First-principles data

According to PBEsol, Mg2Sc2Ti (I4/mmm) (+0.75% shear strain between [001] and [110]) has a density of states N(E) averaged over approximately EF ± 0.2 eV of 0.870 states/eV per atom, a strain energy of 0.221 meV per atom and a σ_shear of 0.447 GPa.
According to HSE06, PuNi5 (P6/mmm) (+0.5% biaxial strain in the (0001) plane) has a density of states N(E) averaged over approximately EF ± 0.2 eV of 0.432 states/eV per atom, a spin polarization near the Fermi level of 60.91 % and a maximum site-projected spin moment of 4.325 μB.
According to r²SCAN, YUO4 (#123) ((001) biaxial strain, ε = +0.8%) (remark: doubtful) has a density of states N(E) averaged over approximately EF ± 0.2 eV of 0.182 states/eV per atom and a spin polarization near the Fermi level of 99.99 %.
According to r²SCAN, ordered Ta0.5Nb0.5MnNi2 (#123) (uniaxial [001] strain of +0.5%) has a density of states N(E) averaged over approximately EF ± 0.2 eV of 0.645 states/eV per atom, a spin polarization near the Fermi level of -53.03 %, a maximum site-projected spin moment of 3.033 μB, a strain energy of 0.190 meV per atom and an applied uniaxial stress (σ > 0 for tension) of 1.054 GPa.
At the WC level, SrRuO3 (SRO) (#186) (at a pressure of 5 GPa) shows a density of states N(E) averaged over approximately EF ± 0.2 eV of 0.666 states/eV per atom.
According to AM05, Nb2Fe3Ni (#166) (UUD spin structure) has a density of states N(E) averaged over approximately EF ± 0.2 eV of 1.589 states/eV per atom, a spin polarization near the Fermi level of 3.23 %, a maximum site-projected spin moment of 0.892 μB and an energy difference E − E(ferromagnetic start) of 73.35 meV per Fe atom.
According to PBEsol+SOC, EuCo4P3 (#123) has a density of states N(E) averaged over approximately EF ± 0.2 eV of 0.659 states/eV per atom, a maximum site-projected spin moment of 6.428 μB and a largest single-atom μ_orb (magnitude) of 0.336 μB.
According to PBEsol, Pt7In3 (#12) (uniaxial [010] strain of +1.6%) has a density of states N(E) averaged over approximately EF ± 0.2 eV of 0.565 states/eV per atom, a strain energy of 1.705 meV per atom and an applied uniaxial stress (σ > 0 for tension) of 2.077 GPa.
At the r²SCAN level, Zr2Au4Ga3 (C2/m) shows a density of states N(E) averaged over approximately EF ± 0.2 eV of 0.397 states/eV per atom.
According to r²SCAN, Ta3Pt (#65) (at a pressure of 8 GPa) has a density of states N(E) averaged over approximately EF ± 0.2 eV of 0.893 states/eV per atom and an average Fermi velocity of 4.213 10⁵ m/s.
At the SOGGA level, TaCo (#221) (biaxially strained by -3% in the (001) plane, cell otherwise fixed) (remark: not the ground state) shows a density of states N(E) averaged over approximately EF ± 0.2 eV of 1.418 states/eV per atom, an average Fermi velocity of 3.760 10⁵ m/s, a maximum site-projected spin moment of 0.000 μB, a strain energy of 27.98 meV per atom and a mean in-plane normal stress in the tension-positive convention of -11.48 GPa.
At the WC level, TiTaCr4 (#216) shows a density of states N(E) averaged over approximately EF ± 0.2 eV of 0.630 states/eV per atom.